Formula, System, Theory, Remark, IR intensity per cell with the field normal to the surface [km/mol]
α-cristobalite SiO2(101) surface with 4.9 single silanol groups per nm², "band of the bend of OH bonded to Ge (one mode per cell) at the reacting site before the step Ge-O-H* + HfCl4 → Ge-O-HfCl3* + HCl (earlier: GeCl4 binds at O-H and loses Cl as HCl, then H2O replaces the grafted group's Cl with OH, releasing HCl (three times)), cell area 1.6 nm²", rev-vdW-DF2, not checked against measurements, 3.0